Calculated properties

| compound | space group | system | method | VBM depth below vacuum [eV] |
|---|---|---|---|---|
| (010) CdMg₂S₂Se surface | Cmc2₁ | 7.1 Å thick film | MS0 | 6.43 |